r²SCAN predicts that Lu5Ni2Sn (space group I4/mcm) (no spin) has a bulk modulus of 72 GPa.

HSE06, with r2SCAN's spin-orbit correction gives Cs<sub>2</sub>Cu<sub>2</sub>Se<sub>4</sub>Zr (space group C222) a theoretical band gap in the photodiode of 2.60 eV.